Calculated properties

| Crystal | Symmetry | System | Theory | Lowest optical phonon frequency at Γ (imaginary shown as negative) [1/cm] |
|---|---|---|---|---|
| FeSi-type OsSi | P2₁3 | +2% (111) biaxial strain | MACE-MPA-0 (machine-learned potential) | 112.0 |
| ordered NaMg₀.₅Cd₀.₅ | P6₃/mmc | uniaxial [11̄00] strain of +3% | DFT-LDA | 38.96 |